At the r²SCAN+rVV10 level, Mo_4 on clean W-terminated WC(0001) (lowest-energy non-flat-lying structure) shows a shortest Mo-Mo distance within the cluster of 2.34 Å, a shortest distance to a surface W atom of 2.61 Å, a net Bader charge on the cluster of 0.02 e, a net Hirshfeld spin moment on the cluster of 1.7 μB and an adhesion energy against the free cluster frozen in this shape (positive if bound) of 12.98 eV.

According to r²SCAN+rVV10, a 2-atom Mo cluster on chlorinated monoclinic HfO2(-111), with 2.3 terminal Cl and 6.9 bridging Cl per nm² (minimum-energy geometry found, adsorbate–surface reaction allowed) (remark: may include a change of the surface itself; it reacts with the surface, and a lower structure may well be missing) has a shortest Mo-Mo distance within the cluster of 2.20 Å, a shortest distance to a surface O atom of 2.21 Å, a net Bader charge on the cluster of 1.76 e, a net Hirshfeld spin moment on the cluster of 0.0 μB and an adhesion energy against the free cluster frozen in this shape (positive if bound) of 3.41 eV.

At the r²SCAN+rVV10 level, Mo_3 cluster on the clean GaN(10-10) surface (lowest-energy non-flat-lying structure) shows a shortest Mo-Mo distance within the cluster of 2.17 Å, a shortest distance to a surface N atom of 2.18 Å, a net Bader charge on the cluster of 0.99 e, a net Hirshfeld spin moment on the cluster of 0.1 μB and an adhesion energy against the free cluster frozen in this shape (positive if bound) of 5.85 eV.

At the r²SCAN+rVV10 level, Mo_5 on monolayer h-BN (lowest-energy flat-lying configuration) shows a shortest Mo-Mo distance within the cluster of 2.10 Å, a shortest distance to a surface N atom of 2.16 Å, a net Bader charge on the cluster of 1.05 e, a net Hirshfeld spin moment on the cluster of 0.1 μB and an adhesion energy against the free cluster frozen in this shape (positive if bound) of 2.64 eV.

At the r²SCAN+rVV10 level, Mo_4/α-Al₂O₃(0001) (fluorinated surface, 15.3 bridging F nm⁻²) (lowest-energy flat-lying configuration) (remark: the flat form isn't level) shows a shortest Mo-Mo distance within the cluster of 2.10 Å, a shortest distance to a surface F atom of 2.80 Å, a net Bader charge on the cluster of 0.13 e, a net Hirshfeld spin moment on the cluster of 0.0 μB and an adhesion energy against the free cluster frozen in this shape (positive if bound) of 0.53 eV.

According to r²SCAN+rVV10, Mo_5 cluster on the clean TiN(100) surface (lowest-energy non-flat-lying structure) (remark: the program warned about an electronic state) has a shortest Mo-Mo distance within the cluster of 2.46 Å, a shortest distance to a surface N atom of 2.02 Å, a net Bader charge on the cluster of 0.33 e, a net Hirshfeld spin moment on the cluster of 0.0 μB and an adhesion energy against the free cluster frozen in this shape (positive if bound) of 10.22 eV.

According to PBEsol, Mo5 cluster on Ti(0001) (lowest-energy non-flat-lying structure) (remark: the program warned about an electronic state; the slab's magnetism may be an artefact) has a shortest Mo-Mo distance within the cluster of 2.41 Å, a shortest distance to a surface Ti atom of 2.36 Å, a net Hirshfeld spin moment on the cluster of 0.0 μB and an adhesion energy against the free cluster frozen in this shape (positive if bound) of 17.72 eV.

At the PBEsol level, molybdenum cluster (n = 2) on a bare theta-phase TaN(0001) substrate with an tantalum-terminated surface (lowest-energy flat-lying configuration) shows a shortest Mo-Mo distance within the cluster of 2.21 Å, a shortest distance to a surface Ta atom of 2.58 Å, a net Bader charge on the cluster of -0.55 e, a net Hirshfeld spin moment on the cluster of 0.0 μB and an adhesion energy against the free cluster frozen in this shape (positive if bound) of 8.86 eV.

At the r²SCAN+rVV10 level, Mo_3 cluster on the clean InP(110) surface (minimum-energy geometry found, adsorbate–surface reaction allowed) (remark: may include a change of the surface itself; an atom lies within the surface; it reacts with the surface, and a lower structure may well be missing) shows a shortest Mo-Mo distance within the cluster of 2.76 Å, a shortest distance to a surface P atom of 2.26 Å, a net Bader charge on the cluster of 2.15 e, a net Hirshfeld spin moment on the cluster of 0.0 μB and an adhesion energy against the free cluster frozen in this shape (positive if bound) of 10.50 eV.

According to r²SCAN+rVV10, a 4-atom Mo cluster on Pt(111) (lowest flat-lying form) (remark: the program warned about an electronic state) has a shortest Mo-Mo distance within the cluster of 2.34 Å, a shortest distance to a surface Pt atom of 2.50 Å, a net Bader charge on the cluster of 2.21 e, a net Hirshfeld spin moment on the cluster of 0.0 μB and an adhesion energy against the free cluster frozen in this shape (positive if bound) of 12.94 eV.

At the PBEsol level, Mo_2 cluster on the clean RuAl(110) surface (lowest-energy flat-lying configuration) shows a shortest Mo-Mo distance within the cluster of 2.89 Å, a shortest distance to a surface Ru atom of 2.33 Å, a net Bader charge on the cluster of 0.05 e, a net Hirshfeld spin moment on the cluster of 0.0 μB and an adhesion energy against the free cluster frozen in this shape (positive if bound) of 9.64 eV.

According to r²SCAN+rVV10, a 6-atom Mo cluster on bare TaC(100) (lowest heaped or upright form) (remark: the program warned about an electronic state) has a shortest Mo-Mo distance within the cluster of 2.37 Å, a shortest distance to a surface C atom of 2.01 Å, a net Bader charge on the cluster of 0.74 e, a net Hirshfeld spin moment on the cluster of 0.5 μB and an adhesion energy against the free cluster frozen in this shape (positive if bound) of 15.90 eV.

At the r²SCAN+rVV10 level, a 3-atom Mo cluster on bare β-Si3N4(0001) (lowest flat-lying form) (remark: the surface is metastable, as it has a lower form) shows a shortest Mo-Mo distance within the cluster of 2.41 Å, a shortest distance to a surface N atom of 1.97 Å, a net Bader charge on the cluster of 1.82 e, a net Hirshfeld spin moment on the cluster of 1.7 μB and an adhesion energy against the free cluster frozen in this shape (positive if bound) of 12.03 eV.

According to PBEsol, Mo_6 cluster on the clean RuO₂(110) surface (lowest-energy flat-lying configuration) (remark: the slab's magnetism may be an artefact; the flat form may be barely stable, or a saddle; the flat form isn't level) has a shortest Mo-Mo distance within the cluster of 2.29 Å, a shortest distance to a surface O atom of 1.90 Å, a net Bader charge on the cluster of 4.67 e, a net Hirshfeld spin moment on the cluster of 0.0 μB and an adhesion energy against the free cluster frozen in this shape (positive if bound) of 21.18 eV.

At the r²SCAN+rVV10 level, a cluster of 6 Mo atoms on the clean rutile TiO₂(110) surface (lowest-energy non-flat-lying structure) (remark: depends on the slab's thickness) shows a shortest Mo-Mo distance within the cluster of 2.35 Å, a shortest distance to a surface O atom of 2.10 Å, a net Bader charge on the cluster of 2.45 e, a net Hirshfeld spin moment on the cluster of 0.0 μB and an adhesion energy against the free cluster frozen in this shape (positive if bound) of 10.57 eV.

According to PBEsol, Mo_2 cluster adsorbed on bare tetragonal W₂N(001) adopting the β-Mo₂N structure (lowest-energy flat-lying configuration) (remark: the surface is metastable, as it has a lower form) has a shortest Mo-Mo distance within the cluster of 2.28 Å, a shortest distance to a surface N atom of 2.09 Å, a net Bader charge on the cluster of 0.15 e, a net Hirshfeld spin moment on the cluster of 0.4 μB and an adhesion energy against the free cluster frozen in this shape (positive if bound) of 7.40 eV.